DFT results

With r2SCAN+rVV10, we obtain for triclinic C₅H₂NCl₅ (space group P1, triclinic) a magnetic moment of 0.00 μB per atom.